Calculated properties

Q: What does DFT (PBEsol) give for B migration by the interstitial mechanism in diamond-cubic Ge [Fd-3m] (path: the lowest for long-range travel, charge +1) (remark: a rival form or path lies close; the same calculation in r2SCAN missed its lab check)?
A: The lowest principal value of the saddle's elastic dipole less the ground state's orientation average (positive if it expands the crystal) is -1.6 eV, the middle principal value of the saddle's elastic dipole less the ground state's orientation average (positive if it expands the crystal) is -1.6 eV and the highest principal value of the saddle's elastic dipole less the ground state's orientation average (positive if it expands the crystal) is 4.7 eV.

Q: What does r²SCAN+rVV10 give for wurtzite AlN(0001) sandwiched between short-circuited N-terminated WN(0001) electrodes (8 cation planes thick, NiAs-type WN strained to fit the film, abrupt single-domain model, at the interface that the polarization points toward) (remark: not checked against measurements; an electrode reconstructed)?
A: The distance from the film's outermost cations to the electrode's first plane is 1.83 Å, the buckling of the electrode's first plane is 0.13 Å, the Bader charge of the nearer half of the electrode is -7.61 e/nm², the mean Bader charge of the film's outermost N is -2.35 e and the greatest height of the film's N beyond its outermost cations is -0.56 Å.

Q: What does PBE0-D3(BJ)//ωB97X-D3(BJ) give for the gas-phase dissociative electron attachment e⁻ + SiMe3(SMe) → SiMe2(SMe)⁻ + CH3 (remark: not checked against measurements)?
A: The thermochemical threshold energy at 0 K is 2.54 eV.

Q: What does ωB97M-V//ωB97X-D3(BJ) give for the reactant-side complex (HF + Si(NH2)(OSiH3)3 → NH3 + SiF(OSiH3)3, gas phase) (singlet; second reactant: a molecular model of an amino group on oxide; surface modeled: silicon oxynitride) (remark: not checked against measurements)?
A: The enthalpy at 298 K relative to the separated reactants is -41.6 kJ/mol.

Q: What does RPBE on r²SCAN geometries give for an excess Ir atom in non-crystalline Ta36Si14N50 (largest-void insertion with ionic relaxation, mean of the per-site values) (remark: not checked against measurements; a learned potential made the glass; the glass settled further at some sites)?
A: The solution energy (against bulk Ir) is 0.46 eV.

Q: What does ωB97M-V//ωB97X-D3(BJ) give for gaseous CoBr(CO)2 (name: bromodicarbonylcobalt)?
A: The Co 3d share of the orbital emptied by vertical ionization is 72 %, the Br 4p share of the orbital emptied by vertical ionization is 18 %, the C 2p share of the orbital emptied by vertical ionization is 5 % and the root-mean-square radius of the orbital emptied by vertical ionization is 1.4 Å.

Task: estimate the r²SCAN+rVV10 result for a vdW bilayer with a WSe2 lower layer and a MoSSe upper layer (inner S, central Mo, outer Se) stacked AbA BaB (stacking listed bottom to top, anions in uppercase, layers strained to a common in-plane lattice constant) (remark: not checked against measurements).
Answer: interlayer spacing between the facing atomic planes 3.178 Å, electrostatic potential step (vacuum above minus below) 621.1 mV, interlayer shear mode of rigid layers 16.8 cm-1, interlayer breathing mode of rigid layers 30.1 cm-1 and electron transfer from the lower layer to the upper 3.39 ×10¹² cm⁻²

Task: estimate the r²SCAN-D4//ωB97X-D3(BJ) result for the gas-phase reaction HfCl4 + Si(OH)(NH2)3 → Hf(OSi(NH2)3)Cl3 + HCl (second reactant: a molecular model of a silanol on nitride; surface modeled: silicon nitride) (remark: not checked against measurements; the new group bends back onto the metal, which a surface may not allow).
Answer: reaction enthalpy at 298 K -42.0 kJ/mol

Q: What does ωB97M-V//ωB97X-D3(BJ) give for removal of a neutral OH fragment from SeO(OH)⁺ in vacuum to leave SeO⁺ (remark: not checked against measurements)?
A: The dissociation energy at 0 K is 3.52 eV.

Q: What does B3LYP-D4/C-PCM give for the third transition state in the aqueous cleavage of the Ge-N bond of Ge(OH)3-NH2 (a cluster model of the oxidised surface of a nitride of Ge) by H2O2 (keeping its O-O bond) (3 further explicit waters, etchant at 1 mol/L, associative path; at this point: 3 H transfers)?
A: The Ge-N distance (bond to the leaving group) is 2.065 Å and the magnitude of the imaginary frequency is 674 cm-1.

Q: What does DFT (r2SCAN) give for an O atom (bonded to 2 In and 1 Ga; 2.60 Å from the defect) at interstitial H (charge -1; as a hydroxyl; nearest metals In at 2.6 Å, Zn at 2.7 Å, In at 2.7 Å, Ga at 3.0 Å and Ga at 3.1 Å) in a-InGaZnO4 at a low density of 4.75 g/cm³ (remark: not checked against measurements; a learned potential made the glass; metals trap two of the electrons, and in HSE06 such forms are almost never as stable as charge +1; without the cell's charged background, about 0.2 eV higher per unit of positive charge; with the core hole its sign may differ)?
A: The initial-state O 1s binding-energy shift (relative to its element's mean in the defect-free film) is 0.08 eV and the initial-state O 1s binding-energy shift (relative to the same atom without the defect) is -0.09 eV.

Task: estimate the DFT (r2SCAN) result for layered hexagonal (held flat) GaN with B on 16.7% of the cation sites (clamped to the wurtzite phase's (0001) plane at +2% biaxial strain, one quasi-random Ga40B8N48 cell) (remark: not checked against measurements).
Answer: lattice constant a 3.138 Å and lattice constant c 5.173 Å